Relaxed structures from a DFT study of Mn on Ga's site next to S on N's site in GaN (P63mc)

They can include metastable forms and reference structures, such as a clean host or a free molecule. Learned potentials proposed many of the starting structures, and made any amorphous part.

A periodic cell (Ga77MnN77S, net moment 5 μB), relaxed in HSE06:
156
Lattice="11.1438 -2.7574 5.1846 -1.592 -8.2721 10.3692 6.3679 -5.5148 -10.3692" pbc="T T T"
N 7.961 -6.469 -8.369
Ga 6.347 -7.362 -7.751
N 6.361 -7.354 -5.808
N 9.544 -7.358 -5.808
N 12.687 -7.36 -5.828
N 4.762 -4.609 -5.785
Ga 6.375 -9.192 -5.186
Ga 4.771 -6.441 -5.166
Ga 7.954 -6.437 -5.175
Ga 11.127 -6.437 -5.174
N 6.382 -9.192 -3.24
N 9.559 -9.189 -3.227
N 12.736 -9.19 -3.233
N 15.918 -9.194 -3.226
N 4.778 -6.442 -3.217
N 7.96 -6.435 -3.224
N 11.143 -6.435 -3.227
N 3.183 -3.678 -3.221
N 6.368 -3.676 -3.234
Ga 4.775 -10.088 -2.597
Ga 7.967 -10.103 -2.596
Ga 11.15 -10.108 -2.592
Ga 14.326 -10.11 -2.595
Ga 6.373 -7.358 -2.583
Ga 12.735 -7.353 -2.59
Ga 15.911 -7.362 -2.552
Ga 9.552 -7.349 -2.591
Ga 4.782 -4.6 -2.597
Ga 7.957 -4.595 -2.595
S 6.361 -12.859 -0.653
N 4.769 -9.945 -0.691
N 11.141 -4.596 -0.657
N 7.998 -10.062 -0.636
N 11.156 -10.103 -0.635
N 14.328 -10.107 -0.641
N 3.166 -7.311 -0.637
N 6.393 -7.333 -0.634
N 9.564 -7.328 -0.638
N 12.738 -7.348 -0.636
N 4.796 -4.609 -0.643
N 7.966 -4.585 -0.642
N 3.208 -1.888 -0.635
Ga 11.202 -11.941 0.006
Ga 14.338 -11.941 -0.005
Ga 6.367 -9.175 0.003
Ga 12.746 -9.183 0.002
Ga 3.174 -9.145 -0.01
Ga 9.584 -9.147 0.004
Ga 4.788 -6.442 -0.006
Ga 7.968 -6.417 0.002
Ga 11.153 -6.424 -0.001
Ga 14.328 -6.436 0.01
Ga 3.211 -3.724 -0.001
Ga 6.375 -3.675 -0.001
Mn 4.462 -11.769 0.13
Ga 8.186 -11.818 0.098
Ga 1.588 -1.176 0.095
N 14.321 -11.939 1.939
N 4.782 -6.436 1.949
N 9.556 -3.684 1.938
N 9.545 -14.703 1.959
N 7.992 -11.936 2.003
N 11.151 -11.945 1.958
N 3.189 -9.187 1.951
N 6.372 -9.191 1.963
N 9.557 -9.188 1.958
N 12.735 -9.187 1.955
N 1.591 -6.431 1.958
N 7.964 -6.431 1.955
N 11.145 -6.435 1.953
N 3.193 -3.683 1.952
N 6.371 -3.677 1.953
N 4.765 -11.944 2.127
Ga 6.364 -12.867 2.599
Ga 9.576 -12.875 2.623
Ga 12.745 -12.869 2.592
Ga 4.78 -10.1 2.632
Ga 7.961 -10.089 2.62
Ga 11.148 -10.107 2.596
Ga 14.325 -10.108 2.597
Ga 3.191 -7.354 2.581
Ga 6.372 -7.352 2.591
Ga 12.735 -7.353 2.595
Ga 9.552 -7.35 2.592
Ga 1.594 -4.589 2.581
Ga 4.784 -4.602 2.593
Ga 7.964 -4.594 2.595
Ga 11.139 -4.597 2.583
Ga 3.199 -1.853 2.62
Ga 6.367 -1.839 2.591
N 14.177 -15.697 4.489
N 12.733 -12.865 4.547
N 1.606 -10.119 4.534
N 3.194 -7.356 4.533
N 6.363 -7.36 4.545
N 9.535 -7.375 4.544
N 1.598 -4.58 4.529
N 4.773 -4.601 4.545
N 7.945 -4.621 4.546
N 11.115 -4.642 4.542
N 6.379 -12.879 4.561
N 9.556 -12.87 4.565
N 4.773 -10.095 4.584
N 7.953 -10.112 4.564
N 11.139 -10.111 4.55
N 12.73 -7.349 4.55
Ga 1.619 -6.415 5.131
Ga 12.685 -14.722 5.174
Ga 4.777 -11.951 5.171
Ga 7.958 -11.954 5.188
Ga 11.148 -11.948 5.19
Ga 3.18 -9.186 5.193
Ga 6.363 -9.188 5.199
Ga 9.545 -9.203 5.191
Ga 12.724 -9.182 5.188
Ga 11.116 -6.472 5.183
Ga 4.78 -6.435 5.182
Ga 7.949 -6.443 5.181
Ga 3.19 -3.678 5.189
Ga 6.366 -3.68 5.18
Ga 9.529 -3.678 5.183
N 12.731 -14.713 7.137
N 7.959 -11.95 7.138
N 11.149 -11.949 7.144
N 6.363 -9.188 7.147
N 9.55 -9.194 7.143
N 1.623 -6.413 7.083
N 4.779 -6.431 7.137
N 7.959 -6.434 7.134
N 11.141 -6.435 7.134
N 3.173 -9.184 7.151
Ga -0.005 -7.347 7.468
Ga 9.55 -12.869 7.764
Ga 12.749 -12.875 7.763
Ga 1.589 -10.114 7.776
Ga 4.771 -10.112 7.774
Ga 7.952 -10.114 7.767
Ga 11.145 -10.111 7.774
Ga 6.371 -7.351 7.774
Ga 9.549 -7.35 7.767
Ga 3.189 -7.346 7.774
N 4.77 -10.109 9.728
N 7.949 -10.113 9.714
N 11.145 -10.106 9.737
N 6.393 -7.353 9.722
N 3.247 -7.346 9.734
N 9.559 -7.338 9.713
Ga 11.149 -11.975 10.314
Ga 9.523 -9.172 10.32
Ga 7.964 -11.946 10.359
Ga 3.186 -9.191 10.377
Ga 6.363 -9.19 10.36
N 11.143 -11.981 12.266
N 6.353 -9.184 12.305
N 9.515 -9.169 12.266
Ga 7.938 -10.116 12.953

A periodic cell (Ga77MnN77S, charge +1, net moment 4 μB), relaxed in HSE06:
156
Lattice="11.1438 -2.7574 5.1846 -1.592 -8.2721 10.3692 6.3679 -5.5148 -10.3692" pbc="T T T"
N 7.994 -6.488 -8.411
Ga 6.365 -7.355 -7.771
N 9.559 -7.361 -5.82
N 6.368 -7.345 -5.822
N 12.747 -7.349 -5.826
N 4.755 -4.607 -5.795
Ga 6.374 -9.187 -5.198
Ga 4.77 -6.454 -5.164
Ga 7.966 -6.459 -5.157
Ga 11.149 -6.437 -5.186
N 6.367 -3.679 -3.251
N 6.379 -9.18 -3.245
N 9.544 -9.197 -3.226
N 12.726 -9.194 -3.232
N 15.895 -9.228 -3.24
N 4.773 -6.44 -3.222
N 7.955 -6.438 -3.217
N 11.119 -6.434 -3.235
N 3.183 -3.683 -3.222
Ga 4.765 -10.053 -2.663
Ga 7.954 -10.115 -2.593
Ga 11.136 -10.115 -2.592
Ga 14.3 -10.145 -2.599
Ga 9.541 -7.36 -2.586
Ga 12.687 -7.356 -2.595
Ga 6.366 -7.35 -2.586
Ga 4.78 -4.598 -2.596
Ga 7.958 -4.594 -2.598
Ga 15.706 -7.473 -2.514
N 6.421 -12.967 -0.7
N 4.721 -10.013 -0.701
N 7.935 -10.127 -0.63
N 11.134 -10.112 -0.639
N 14.321 -10.106 -0.647
N 6.366 -7.35 -0.635
N 9.545 -7.362 -0.635
N 12.729 -7.353 -0.642
N 3.167 -7.32 -0.639
N 4.788 -4.6 -0.645
N 7.96 -4.596 -0.647
N 11.144 -4.606 -0.646
N 3.204 -1.866 -0.637
Mn 4.874 -11.892 -0.461
Ga 7.972 -11.967 0.004
Ga 11.147 -11.948 -0.002
Ga 14.316 -11.944 -0.02
Ga 6.362 -9.175 0.006
Ga 9.542 -9.199 0.002
Ga 12.727 -9.191 -0.002
Ga 4.773 -6.429 -0.002
Ga 7.962 -6.429 -0.003
Ga 11.136 -6.44 0.002
Ga 14.308 -6.43 0.022
Ga 3.194 -3.697 -0.004
Ga 6.373 -3.678 -0.003
Ga 9.554 -3.684 -0.017
Ga 1.613 -0.973 0.001
S 4.803 -11.933 1.873
N 14.312 -11.927 1.927
N 7.977 -6.415 1.95
N 3.195 -3.702 1.949
N 9.561 -3.685 1.933
N 9.561 -14.712 1.956
N 8.018 -11.956 1.958
N 11.166 -11.942 1.951
N 9.546 -9.194 1.955
N 12.728 -9.184 1.95
N 3.155 -9.134 1.956
N 6.393 -9.141 1.959
N 1.571 -6.415 1.952
N 4.779 -6.431 1.954
N 11.142 -6.437 1.953
N 6.376 -3.676 1.952
Ga 9.609 -12.875 2.597
Ga 12.747 -12.863 2.587
Ga 7.964 -10.11 2.604
Ga 11.143 -10.106 2.592
Ga 14.315 -10.097 2.593
Ga 9.555 -7.354 2.591
Ga 12.731 -7.352 2.596
Ga 3.16 -7.298 2.595
Ga 6.394 -7.303 2.596
Ga 1.586 -4.584 2.589
Ga 4.789 -4.597 2.594
Ga 7.971 -4.585 2.589
Ga 11.146 -4.602 2.586
Ga 3.22 -1.887 2.597
Ga 6.378 -1.841 2.589
Ga 6.598 -13.005 2.689
Ga 4.772 -9.842 2.689
N 14.326 -15.625 4.477
N 9.559 -12.869 4.549
N 12.737 -12.859 4.546
N 1.6 -10.115 4.545
N 11.139 -10.109 4.546
N 9.551 -7.354 4.545
N 3.186 -7.345 4.546
N 6.374 -7.345 4.548
N 12.73 -7.344 4.547
N 1.596 -4.59 4.541
N 4.783 -4.594 4.547
N 7.97 -4.587 4.544
N 11.148 -4.598 4.545
N 6.398 -12.885 4.589
N 4.776 -10.076 4.589
N 7.957 -10.112 4.553
Ga 12.752 -14.699 5.168
Ga 4.778 -11.947 5.165
Ga 7.983 -11.94 5.214
Ga 11.145 -11.945 5.188
Ga 14.295 -11.902 5.185
Ga 3.165 -9.175 5.211
Ga 6.387 -9.175 5.213
Ga 9.552 -9.188 5.186
Ga 12.719 -9.175 5.183
Ga 1.596 -6.425 5.174
Ga 4.78 -6.429 5.187
Ga 7.967 -6.426 5.183
Ga 11.138 -6.434 5.184
Ga 3.19 -3.683 5.19
Ga 6.374 -3.673 5.181
Ga 9.566 -3.663 5.167
N 12.687 -14.706 7.13
N 11.143 -11.949 7.141
N 9.55 -9.191 7.14
N 7.954 -6.452 7.135
N 1.606 -6.433 7.126
N 4.775 -6.437 7.138
N 11.138 -6.427 7.139
N 7.963 -11.944 7.153
N 3.179 -9.191 7.151
N 6.37 -9.196 7.152
Ga 0.041 -7.396 7.706
Ga 9.551 -12.872 7.776
Ga 12.731 -12.864 7.781
Ga 1.596 -10.123 7.784
Ga 4.775 -10.117 7.772
Ga 7.964 -10.107 7.788
Ga 11.138 -10.109 7.777
Ga 3.19 -7.354 7.78
Ga 6.361 -7.359 7.775
Ga 9.551 -7.355 7.775
N 4.78 -10.116 9.723
N 7.966 -10.108 9.741
N 11.147 -10.113 9.735
N 3.188 -7.36 9.733
N 6.363 -7.352 9.722
N 9.552 -7.349 9.733
Ga 11.141 -11.962 10.35
Ga 3.192 -9.202 10.367
Ga 6.364 -9.188 10.354
Ga 9.558 -9.188 10.364
N 11.149 -11.98 12.297
N 6.362 -9.18 12.304
N 9.566 -9.183 12.342
Ga 7.938 -10.123 12.901

A periodic cell (Ga77MnN77S, charge +2, net moment 3 μB), relaxed in HSE06:
156
Lattice="11.1438 -2.7574 5.1846 -1.592 -8.2721 10.3692 6.3679 -5.5148 -10.3692" pbc="T T T"
N 7.983 -6.482 -8.421
Ga 6.365 -7.363 -7.769
N 9.561 -7.356 -5.826
N 12.76 -7.355 -5.827
N 6.369 -7.345 -5.824
N 4.764 -4.602 -5.82
Ga 6.378 -9.185 -5.199
Ga 4.773 -6.452 -5.17
Ga 7.966 -6.451 -5.17
Ga 11.151 -6.437 -5.189
N 6.366 -3.676 -3.256
N 6.385 -9.172 -3.241
N 9.546 -9.193 -3.229
N 12.727 -9.196 -3.231
N 15.893 -9.237 -3.238
N 4.774 -6.434 -3.229
N 7.958 -6.429 -3.23
N 11.121 -6.433 -3.24
N 3.183 -3.682 -3.229
Ga 4.78 -10.039 -2.679
Ga 14.293 -10.153 -2.592
Ga 7.962 -10.108 -2.594
Ga 11.135 -10.115 -2.592
Ga 9.541 -7.355 -2.591
Ga 12.68 -7.361 -2.593
Ga 6.37 -7.335 -2.593
Ga 4.779 -4.593 -2.598
Ga 7.957 -4.59 -2.6
Ga 15.692 -7.485 -2.528
N 6.331 -12.918 -0.682
N 4.773 -10.044 -0.67
N 7.943 -10.115 -0.634
N 11.137 -10.113 -0.639
N 14.323 -10.108 -0.642
N 9.546 -7.358 -0.64
N 12.732 -7.355 -0.643
N 3.182 -7.334 -0.64
N 6.369 -7.338 -0.641
N 4.782 -4.592 -0.647
N 7.957 -4.59 -0.65
N 11.143 -4.605 -0.646
N 3.187 -1.846 -0.641
Mn 4.78 -11.865 -0.489
Ga 7.957 -11.944 0.001
Ga 11.137 -11.947 -0.002
Ga 14.312 -11.944 -0.014
Ga 9.554 -9.192 0.002
Ga 12.728 -9.192 -0.001
Ga 6.406 -9.144 0.018
Ga 4.777 -6.42 0.001
Ga 7.968 -6.421 -0.005
Ga 11.138 -6.44 -0.001
Ga 14.309 -6.429 0.015
Ga 3.188 -3.688 -0.006
Ga 6.369 -3.675 -0.003
Ga 9.553 -3.688 -0.02
Ga 1.589 -0.968 -0.005
S 4.775 -11.906 1.741
N 8.01 -11.949 1.949
N 14.318 -11.93 1.944
N 7.978 -6.418 1.947
N 3.191 -3.697 1.947
N 9.559 -3.694 1.935
N 9.558 -14.71 1.954
N 11.166 -11.946 1.952
N 9.551 -9.195 1.954
N 12.731 -9.187 1.951
N 3.153 -9.131 1.958
N 6.4 -9.135 1.959
N 1.57 -6.416 1.954
N 4.779 -6.429 1.955
N 11.144 -6.441 1.95
N 6.374 -3.676 1.951
Ga 9.606 -12.874 2.594
Ga 12.746 -12.865 2.589
Ga 7.972 -10.104 2.608
Ga 11.146 -10.107 2.593
Ga 14.319 -10.09 2.59
Ga 9.556 -7.356 2.593
Ga 12.733 -7.354 2.593
Ga 3.16 -7.289 2.6
Ga 6.395 -7.294 2.602
Ga 1.586 -4.585 2.59
Ga 4.785 -4.594 2.593
Ga 7.964 -4.592 2.588
Ga 11.145 -4.613 2.585
Ga 3.216 -1.883 2.592
Ga 6.371 -1.845 2.587
Ga 6.593 -13.001 2.657
Ga 4.776 -9.823 2.677
N 14.37 -15.665 4.502
N 9.561 -12.87 4.546
N 1.597 -10.113 4.546
N 11.145 -10.114 4.548
N 9.55 -7.36 4.547
N 12.735 -7.352 4.545
N 3.184 -7.345 4.549
N 1.595 -4.59 4.544
N 4.781 -4.593 4.546
N 7.962 -4.599 4.543
N 11.144 -4.615 4.543
N 6.383 -12.873 4.551
N 12.753 -12.869 4.551
N 4.776 -10.085 4.566
N 7.959 -10.112 4.552
N 6.369 -7.349 4.55
Ga 12.739 -14.698 5.183
Ga 4.776 -11.945 5.166
Ga 7.98 -11.94 5.204
Ga 11.145 -11.946 5.19
Ga 14.291 -11.897 5.201
Ga 3.165 -9.175 5.206
Ga 6.387 -9.179 5.211
Ga 9.556 -9.194 5.191
Ga 12.725 -9.18 5.185
Ga 11.141 -6.452 5.187
Ga 1.595 -6.424 5.179
Ga 4.778 -6.428 5.19
Ga 7.964 -6.44 5.188
Ga 3.19 -3.68 5.188
Ga 6.371 -3.681 5.184
Ga 9.559 -3.721 5.179
N 12.685 -14.705 7.13
N 7.961 -11.944 7.145
N 11.144 -11.948 7.143
N 3.179 -9.191 7.146
N 9.549 -9.194 7.146
N 7.952 -6.457 7.14
N 1.598 -6.431 7.137
N 4.773 -6.437 7.141
N 11.135 -6.432 7.142
N 6.367 -9.198 7.151
Ga 0.037 -7.394 7.705
Ga 9.549 -12.871 7.774
Ga 12.727 -12.861 7.788
Ga 1.597 -10.123 7.777
Ga 4.773 -10.116 7.773
Ga 7.962 -10.109 7.788
Ga 11.137 -10.109 7.783
Ga 3.189 -7.355 7.778
Ga 6.357 -7.362 7.778
Ga 9.55 -7.359 7.782
N 4.773 -10.11 9.726
N 11.141 -10.109 9.749
N 3.163 -7.355 9.732
N 6.357 -7.353 9.73
N 9.55 -7.35 9.748
N 7.964 -10.107 9.75
Ga 11.138 -11.962 10.353
Ga 3.183 -9.198 10.367
Ga 6.358 -9.189 10.358
Ga 9.552 -9.186 10.366
N 11.145 -11.975 12.306
N 6.366 -9.187 12.319
N 9.557 -9.178 12.391
Ga 7.93 -10.145 12.886

A periodic cell (Ga77MnN77S, charge +2, net moment 3 μB), relaxed in HSE06:
156
Lattice="11.1438 -2.7574 5.1846 -1.592 -8.2721 10.3692 6.3679 -5.5148 -10.3692" pbc="T T T"
N 7.996 -6.49 -8.41
Ga 6.367 -7.36 -7.764
N 9.556 -7.359 -5.821
N 6.368 -7.348 -5.82
N 12.736 -7.349 -5.827
N 4.764 -4.602 -5.818
Ga 6.377 -9.19 -5.194
Ga 4.772 -6.452 -5.169
Ga 7.964 -6.457 -5.161
Ga 11.139 -6.432 -5.182
N 6.368 -3.68 -3.255
N 6.377 -9.186 -3.236
N 9.548 -9.193 -3.227
N 12.727 -9.191 -3.231
N 15.895 -9.23 -3.238
N 4.774 -6.437 -3.228
N 7.953 -6.436 -3.221
N 11.118 -6.429 -3.233
N 3.186 -3.682 -3.227
Ga 4.765 -10.056 -2.664
Ga 7.964 -10.11 -2.594
Ga 11.137 -10.114 -2.592
Ga 14.293 -10.149 -2.595
Ga 9.54 -7.356 -2.586
Ga 12.678 -7.357 -2.588
Ga 6.365 -7.348 -2.59
Ga 4.781 -4.598 -2.597
Ga 7.957 -4.594 -2.596
Ga 15.69 -7.479 -2.526
N 6.419 -12.906 -0.668
N 4.716 -10.115 -0.684
N 7.949 -10.123 -0.633
N 11.138 -10.11 -0.639
N 14.323 -10.106 -0.645
N 6.358 -7.372 -0.638
N 9.546 -7.357 -0.636
N 12.73 -7.351 -0.639
N 3.176 -7.341 -0.641
N 4.785 -4.602 -0.646
N 7.957 -4.601 -0.644
N 11.143 -4.601 -0.638
N 3.201 -1.849 -0.64
Mn 4.852 -11.986 -0.486
Ga 8.02 -11.94 0.018
Ga 11.157 -11.943 -0.004
Ga 14.318 -11.944 -0.016
Ga 6.372 -9.197 0.002
Ga 9.553 -9.188 0.003
Ga 12.729 -9.189 0
Ga 4.773 -6.434 -0.002
Ga 7.958 -6.437 -0.004
Ga 11.136 -6.436 0.005
Ga 14.309 -6.428 0.017
Ga 3.195 -3.694 -0.005
Ga 6.371 -3.68 -0.003
Ga 9.549 -3.687 -0.012
Ga 1.617 -0.98 0.017
S 4.814 -11.971 1.747
N 11.166 -11.937 1.948
N 14.315 -11.931 1.936
N 6.395 -9.152 1.949
N 3.155 -9.146 1.948
N 7.975 -6.417 1.949
N 3.196 -3.702 1.947
N 9.557 -3.677 1.948
N 9.559 -14.708 1.955
N 8.026 -11.951 1.96
N 9.55 -9.188 1.955
N 12.731 -9.183 1.952
N 1.573 -6.418 1.953
N 4.78 -6.435 1.952
N 11.144 -6.429 1.957
N 6.374 -3.676 1.951
Ga 9.618 -12.874 2.602
Ga 12.741 -12.857 2.587
Ga 7.974 -10.104 2.609
Ga 11.145 -10.101 2.594
Ga 14.317 -10.094 2.59
Ga 3.163 -7.302 2.591
Ga 6.393 -7.306 2.593
Ga 9.557 -7.349 2.593
Ga 12.733 -7.35 2.595
Ga 1.589 -4.586 2.589
Ga 4.788 -4.601 2.592
Ga 7.964 -4.588 2.587
Ga 11.146 -4.598 2.589
Ga 3.226 -1.892 2.6
Ga 6.369 -1.843 2.588
Ga 6.618 -13.011 2.679
Ga 4.774 -9.848 2.658
N 14.317 -15.564 4.501
N 12.722 -12.853 4.545
N 1.598 -10.113 4.547
N 11.138 -10.102 4.548
N 3.19 -7.35 4.542
N 6.377 -7.345 4.544
N 9.553 -7.345 4.547
N 12.734 -7.343 4.547
N 1.597 -4.59 4.543
N 4.783 -4.594 4.545
N 7.973 -4.572 4.544
N 6.391 -12.879 4.568
N 9.555 -12.866 4.552
N 4.779 -10.094 4.553
N 7.961 -10.108 4.553
N 11.15 -4.578 4.55
Ga 12.701 -14.674 5.181
Ga 4.78 -11.95 5.167
Ga 7.98 -11.936 5.212
Ga 11.134 -11.932 5.194
Ga 14.288 -11.922 5.18
Ga 3.171 -9.18 5.199
Ga 6.387 -9.177 5.203
Ga 9.554 -9.181 5.191
Ga 12.725 -9.179 5.183
Ga 1.604 -6.425 5.171
Ga 4.782 -6.429 5.184
Ga 7.968 -6.424 5.184
Ga 11.142 -6.434 5.187
Ga 3.192 -3.682 5.189
Ga 6.367 -3.671 5.185
Ga 9.562 -3.674 5.184
N 12.681 -14.701 7.132
N 11.14 -11.945 7.147
N 3.186 -9.193 7.141
N 6.368 -9.197 7.145
N 9.549 -9.19 7.146
N 7.956 -6.451 7.136
N 1.615 -6.43 7.129
N 4.78 -6.434 7.135
N 11.139 -6.427 7.142
N 7.96 -11.943 7.153
Ga 0.06 -7.387 7.688
Ga 9.547 -12.868 7.781
Ga 12.724 -12.859 7.787
Ga 1.605 -10.124 7.777
Ga 4.777 -10.119 7.77
Ga 7.962 -10.107 7.788
Ga 11.138 -10.106 7.782
Ga 3.203 -7.357 7.774
Ga 6.363 -7.36 7.771
Ga 9.552 -7.356 7.781
N 4.779 -10.118 9.722
N 11.147 -10.11 9.748
N 3.197 -7.361 9.728
N 6.368 -7.352 9.721
N 9.553 -7.354 9.746
N 7.965 -10.108 9.75
Ga 11.142 -11.96 10.355
Ga 3.197 -9.2 10.369
Ga 6.359 -9.186 10.351
Ga 9.557 -9.192 10.364
N 11.153 -11.971 12.313
N 6.354 -9.176 12.307
N 9.566 -9.191 12.387
Ga 7.918 -10.117 12.885

A periodic cell (Ga77MnN77S, charge +1, net moment 4 μB), relaxed in HSE06:
156
Lattice="11.1438 -2.7574 5.1846 -1.592 -8.2721 10.3692 6.3679 -5.5148 -10.3692" pbc="T T T"
N 7.963 -6.463 -8.369
Ga 6.352 -7.362 -7.748
N 6.362 -7.357 -5.806
N 9.547 -7.356 -5.807
N 12.702 -7.357 -5.834
N 4.779 -4.596 -5.805
Ga 6.369 -9.197 -5.177
Ga 9.557 -9.192 -5.178
Ga 4.776 -6.437 -5.17
Ga 7.955 -6.437 -5.177
Ga 11.129 -6.435 -5.175
N 6.363 -9.208 -3.216
N 9.554 -9.191 -3.226
N 12.739 -9.186 -3.234
N 15.93 -9.173 -3.237
N 4.779 -6.44 -3.223
N 7.955 -6.44 -3.225
N 11.144 -6.436 -3.229
N 3.188 -3.681 -3.228
N 6.369 -3.675 -3.231
Ga 4.765 -10.124 -2.594
Ga 7.966 -10.108 -2.593
Ga 11.149 -10.106 -2.592
Ga 14.33 -10.102 -2.597
Ga 6.367 -7.363 -2.586
Ga 9.551 -7.351 -2.593
Ga 12.734 -7.351 -2.592
Ga 15.9 -7.353 -2.552
Ga 4.783 -4.601 -2.595
Ga 7.956 -4.6 -2.594
N 11.139 -4.599 -0.658
S 6.332 -12.861 -0.641
N 4.725 -10.095 -0.624
N 7.988 -10.073 -0.632
N 11.154 -10.103 -0.636
N 14.334 -10.103 -0.642
N 6.369 -7.377 -0.632
N 3.176 -7.334 -0.639
N 9.559 -7.334 -0.641
N 12.743 -7.347 -0.64
N 4.797 -4.618 -0.643
N 7.958 -4.602 -0.642
N 3.212 -1.892 -0.638
Ga 11.199 -11.94 0.002
Ga 14.342 -11.94 -0.003
Ga 6.363 -9.209 0.021
Ga 9.581 -9.151 0.004
Ga 12.746 -9.184 -0.001
Ga 4.785 -6.447 0
Ga 7.958 -6.437 -0.001
Ga 11.151 -6.428 -0.005
Ga 14.329 -6.433 0.007
Ga 3.213 -3.729 0
Ga 6.374 -3.679 -0.004
Ga 9.551 -3.684 -0.018
Ga 8.186 -11.826 0.1
Ga 1.599 -1.189 0.096
Mn 4.424 -11.826 0.185
N 11.147 -6.438 1.95
N 9.557 -3.684 1.938
N 9.546 -14.703 1.958
N 7.998 -11.932 2.003
N 11.151 -11.943 1.955
N 14.331 -11.947 1.954
N 3.184 -9.182 1.958
N 6.373 -9.188 1.969
N 9.556 -9.187 1.956
N 12.738 -9.19 1.953
N 1.59 -6.428 1.956
N 4.781 -6.435 1.952
N 7.963 -6.431 1.953
N 3.192 -3.682 1.953
N 6.37 -3.677 1.95
N 4.799 -11.9 2.054
Ga 6.393 -12.868 2.598
Ga 9.582 -12.875 2.622
Ga 12.74 -12.864 2.587
Ga 7.967 -10.086 2.626
Ga 11.148 -10.105 2.595
Ga 14.327 -10.108 2.592
Ga 12.738 -7.355 2.591
Ga 3.187 -7.342 2.588
Ga 6.374 -7.343 2.595
Ga 9.553 -7.349 2.589
Ga 1.592 -4.587 2.585
Ga 4.783 -4.6 2.594
Ga 7.962 -4.593 2.584
Ga 11.144 -4.603 2.575
Ga 3.203 -1.855 2.622
Ga 6.365 -1.841 2.581
Ga 4.779 -10.057 2.65
N 14.244 -15.61 4.472
N 6.372 -12.874 4.549
N 12.719 -12.856 4.544
N 1.607 -10.117 4.534
N 11.138 -10.105 4.549
N 3.197 -7.352 4.537
N 9.536 -7.367 4.542
N 12.735 -7.354 4.547
N 6.372 -7.345 4.547
N 1.595 -4.579 4.536
N 4.778 -4.595 4.546
N 7.964 -4.584 4.541
N 11.122 -4.639 4.538
N 9.552 -12.869 4.563
N 4.776 -10.091 4.584
N 7.953 -10.108 4.566
Ga 1.619 -6.415 5.135
Ga 12.665 -14.693 5.167
Ga 7.956 -11.95 5.188
Ga 4.784 -11.942 5.185
Ga 11.133 -11.938 5.191
Ga 14.289 -11.907 5.191
Ga 3.178 -9.181 5.196
Ga 6.37 -9.176 5.203
Ga 9.546 -9.196 5.192
Ga 12.727 -9.186 5.186
Ga 11.12 -6.476 5.181
Ga 4.782 -6.43 5.185
Ga 7.959 -6.426 5.18
Ga 6.365 -3.676 5.182
Ga 9.553 -3.675 5.176
N 12.738 -14.705 7.126
N 7.954 -11.952 7.136
N 11.145 -11.947 7.143
N 6.365 -9.183 7.148
N 9.55 -9.19 7.144
N 1.62 -6.418 7.091
N 4.781 -6.429 7.139
N 7.964 -6.422 7.131
N 11.143 -6.43 7.132
N 3.176 -9.185 7.15
Ga -0.003 -7.356 7.464
Ga 9.546 -12.87 7.763
Ga 12.74 -12.866 7.77
Ga 1.593 -10.118 7.772
Ga 4.774 -10.109 7.775
Ga 7.952 -10.115 7.765
Ga 11.144 -10.107 7.772
Ga 3.193 -7.347 7.773
Ga 6.376 -7.344 7.773
Ga 9.55 -7.346 7.766
N 4.771 -10.112 9.728
N 7.946 -10.119 9.714
N 11.148 -10.109 9.736
N 3.241 -7.35 9.733
N 6.395 -7.35 9.724
N 9.558 -7.339 9.714
Ga 11.146 -11.977 10.312
Ga 9.526 -9.177 10.304
Ga 3.189 -9.195 10.376
Ga 6.362 -9.189 10.352
N 11.146 -11.985 12.267
N 6.353 -9.183 12.303
N 9.52 -9.18 12.254
Ga 7.941 -10.114 12.903
